DFT results

With HSEsol, we obtain for LiCuInGaO4 in P3m1 (remark: doubtful: it includes the strain energy of another functional's geometry) an energy of mixing from Cu2InGaO4 and Li2InGaO4 in the P-3m1 structure of -0.941 meV/atom.